{"compound": "CaLaIr2", "space_group": "Fm-3m", "method": "HSE06", "volume [Å3/atom]": 21.2}
{"compound": "RbKAgTiOF5", "space_group": "Imm2", "method": "DD-r2SCANH+SOC", "calculated Eg (direct) [eV]": 7.187}